Compound, Symmetry, Method, Mean plasma frequency [eV]
LaCu4PO, Cmcm, "r2SCAN+rVV10, from the Fermi surface", 3.68
RuCuBe2, Fm-3m, "r2SCAN, from the Fermi surface", 5.94
YScGe2, Amm2, "r2SCAN, from the Fermi surface", 3.83
Zr3In, I4/mmm, "PBE, from the Fermi surface", 3.65
MgPdBe4, F-43m, "r2SCAN+rVV10, from the Fermi surface", 2.02
Ga3Al, Cm, "r2SCAN+rVV10, from the Fermi surface", 4.40
ErCCl, C2/m, "r2SCAN+rVV10, from the Fermi surface", 4.09
D1a TiCu4, -, "r2SCAN, from the Fermi surface", 3.26
Zr2PTe2, P-3m1, "r2SCAN, from the Fermi surface", 3.53
Nb6SnTe, Pm-3, "r2SCAN, from the Fermi surface", 2.27
Pd7Be, R3, "PBEsol, from the Fermi surface", 2.02
LaMnCuGe2, P4/nmm, "r2SCAN, from the Fermi surface", 2.18
ScZr3Cd4, Im-3m, "r2SCAN, from the Fermi surface", 2.76
LaZn2Al2, I4/mmm, "r2SCAN, from the Fermi surface", 4.75
TiNi3-type ThPd3, -, "r2SCAN, from the Fermi surface", 3.09
Ba2GeSi, Amm2, "r2SCAN+rVV10, from the Fermi surface", 1.70
Ba3PdN, Cmcm, "PBEsol, from the Fermi surface", 2.06
K3Au4Zn5, P-3m1, "r2SCAN+rVV10, from the Fermi surface", 5.05
Zr3P2Te2, R-3m, "r2SCAN+rVV10, from the Fermi surface", 3.22
Ca2PtAuAs2, P-6m2, "r2SCAN+rVV10, from the Fermi surface", 4.02
MnPd2Te, Fm-3m, "r2SCAN, from the Fermi surface", 2.17
RbRhP, P4/nmm, "r2SCAN, from the Fermi surface", 3.05
Sc3Ir, Pnma, "r2SCAN, from the Fermi surface", 1.77
Zr2PCl2, R-3m, "r2SCAN, from the Fermi surface", 4.37
cubic BaPtAs, -, "r2SCAN, from the Fermi surface", 1.47
CsRh2Bi2, I4/mmm, "r2SCAN, from the Fermi surface", 3.05
CsPd5SnS2, P4/mmm, "r2SCAN+rVV10, from the Fermi surface", 2.52
Ta2BC, Cmcm, "r2SCAN, from the Fermi surface", 5.10
Ba2AcAu3Si3, P63/mmc, "r2SCAN+rVV10, from the Fermi surface", 3.85
ReGa2Al, P42/mnm, "r2SCAN, from the Fermi surface", 1.82
Ta3Se2, I4/mmm, "r2SCAN, from the Fermi surface", 4.29
Zr2NCl2, R-3m, "r2SCAN, from the Fermi surface", 4.31